Within DFT (PBEsol), Mg₄SSe₂Te in P4̄m2 (uniaxial strain ∥ [110]: +1.6%) is found to have an energy relative to the unstrained structure of 0.575 meV/atom and a uniaxial stress (tension positive) of 0.444 GPa.
Within DFT (PBEsol), Ba4ZnO5 in I4 is found to have a CBM effective mass of 0.39 m0.
CsRb2InCl6 in R3 was studied in DFT (PBEsol), where its bulk modulus B equals 15 GPa.
Within AM05, Pd₅Ag₃ in Cmmm is found to have a density of states within about 0.2 eV of the Fermi energy of 0.830 states/eV per atom.
Within BEEF-vdW, CsCdBi in P4/nmm (sheared by +5.4% between the [100] and [001] axes) is found to have a density of states within about 0.2 eV of the Fermi energy of 0.131 states/eV per atom.
Within r2SCAN meta-GGA, TaRuNi4 in F-43m is found to have a density of states within about 0.2 eV of the Fermi energy of 0.941 states/eV per atom, a spin polarization P close to the Fermi level of -26.25 % and a largest atomic spin magnetic moment of 0.633 μB.
Zn₃In in I4/mmm was studied in r2SCAN meta-GGA, where its V/N equals 17.1 Å³/atom.
anti-CdI2-type Ti₂O in P3̄m1 was studied in SevenNet-0 (machine-learned potential), where its V/N equals 12.3 Å³/atom.